{"formula": "GaN(0001) surface with 75% of the surface Ga sites terminated by NH₂ and 25% by NH₃", "case": "band of the torsion of NH2 bonded to Ga (mixed with the Ga-N stretch of NH2 bonded to Ga; the 2nd highest in wavenumber of 4 such; 2 modes per cell), 1.0 nm² cell", "xc": "r²SCAN+rVV10", "remark": "the slab has an unscreened polarization field", "intensity-weighted band center in the harmonic approximation [cm^-1]": 525, "harmonic freq. (deuterated, H → D) [cm^-1]": 394}